Calculated properties

compound, symmetry, method, result
ScFe₆Ga₆, "Immm, No. 71", r²SCAN, site moments (Sc) -0.24 μB
CsRb₂PbBr₅, "Immm, No. 71", r2SCAN+rVV10 shifted to the HSE06 gap, onset of direct absorption at 1 per μm 3.47 eV; theoretical onset above band gap 0.09 eV; onset of direct absorption at 10 per μm 3.47 eV; direct absorption at 589 nm 0.00 per μm; efficiency of an ideal solar cell 0.5 μm thick by direct absorption 1.4 %
BaSrRhGe, "R3m, No. 160", r2SCAN+rVV10, formation energy -0.55 eV per atom
Na₅(CN₂)₃, "Im3̄m, No. 229", r²SCAN, mean Bader charge (Na) 0.88 e; mean Bader charge (C) 1.66 e; mean Bader charge (N) -1.56 e